DFT results

At the PBE level, MnCoNi6 in P4/mmm (+3% uniaxial strain along [001], other dimensions held) shows a total magnetic moment per atom of 1.14 μB per atom.
According to PBE, TiVP2 in Imm2 (+1.6% biaxial strain in the (010) plane) has a total magnetic moment per atom of 0.10 μB per atom.